Computed values

formula & space group & method & result \\
\hline
monoclinic Mg$_2$PdSi$_2$ & C2/m, no. 12 & r²SCAN & imaginary part of the interband dielectric function at 0.5 eV 49; imaginary part of the interband dielectric function at 0.75 eV 29; imaginary part of the interband dielectric function at 1 eV 21; imaginary part of the interband dielectric function at 1.25 eV 17; imaginary part of the interband dielectric function at 1.5 eV 13; imaginary part of the interband dielectric function at 2 eV 14 \\
tetragonal Ga$_5$Sr$_2$Zn$_3$ & P$\bar{4}$m2, no. 115 & r²SCAN & imaginary part of the interband dielectric function at 3 eV 17; imaginary part of the interband dielectric function at 5 eV 5.3 \\